{"compound": "ZrCp(NMe2)3 adsorbed on bare W(110)", "system": "coverage 0.88 per nm², intact", "method": "rev-vdW-DF2", "shortest interfacial N-W bond, adsorbate N to substrate W [Å]": 2.26}